Simulation summary

Within GLLB-SC, ordered Hf0.5Ti0.5O2 in I-4m2 (pressure: 15 GPa) is found to have a theoretical E_g of 4.38 eV. Measurements on Hf0.5Ti0.5O2 (orthorhombic, Pbcn) find an optical gap of 3.42 eV (film, as deposited, indirect allowed transition, XPS Hf:Ti 0.48:0.52, optical absorption).

Within GGA-PBEsol, AlPtMo3Nb3 in Pmm2 is found to have a formation energy per atom of -0.26 eV atom⁻¹.

Within GGA-PBEsol, TaSbO5 in Pmma is found to have a volume of 13.7 A^3/atom.

Within SevenNet-0 (machine-learned potential), MgZnAsF in P3m1 (at 2 GPa) is found to have a volume of 20.7 A^3/atom.

ordered CdS0.5Se0.5 in Cm was studied in r²SCAN, where its a-axis length equals 15.69 Å, its b-axis length equals 4.255 Å, its unit-cell parameter c equals 7.367 Å, its crystallographic density D_x equals 5.136 g cm⁻³, its average nearest-neighbour interatomic distance equals 2.579 Å and its lattice angle β of the conventional cell equals 118.0 °.

Within LAK, a sheet of TiSn2Se6 (remark: doubtful: the result may owe much to the strain of another method's geometry) is found to have an electron affinity χ of 5.68 eV.

ordered InSe0.75S0.25 in P3m1 was studied in rSCAN, where its m_h* (harmonic average over directions) equals 0.206 m0.

Within PBE0@PBE, As3N5 in Imm2 is found to have a theoretical E_g of 3.15 eV.

Within r²SCAN+rVV10, Ga3AlP3As in Cm (+3% uniaxial strain along [010], other dimensions held) is found to have an electron effective mass of 0.40 m0.

Within PBE+U, AgNi5F12 in Cmmm is found to have a formation energy per atom of -2.17 eV atom⁻¹.

A 2D sheet of GaSbSe3 (+3% in-plane biaxial strain) was studied in LDA, where its theoretical E_g equals 0.00 eV.

Within PBE+U, Li2MnNiO4 in Imma is found to have a volume of 8.9 A^3/atom.

Within PBE+SOC, a sheet of SbNbC2 (+2.4% uniaxial strain in its plane, at right angles to a shortest lattice vector) (remark: doubtful) is found to have an electron affinity χ of 5.01 eV.

Within GGA-PBEsol, C5SnN8 in I-4 is found to have an electron effective mass of 1.21 m0.

SnTiBa2O6 in Fm-3m ((110)-plane biaxial strain: +2.25%, cell clamped out of plane) was studied in GGA-PBE, where its ε(0) equals 64.4.

TiO2 in P3_221 was studied in GGA-PBEsol, where its crystallographic density D_x equals 2.243 g cm⁻³, its average nearest-neighbour interatomic distance equals 1.808 Å, its a-axis length equals 5.713 Å, its unit-cell parameter c equals 6.274 Å and its average of the 4 shortest interatomic distances from the Ti site equals 1.808 Å. As measured, TiO2 (rutile, P42/mnm) has a density of 4.25 g/cm³.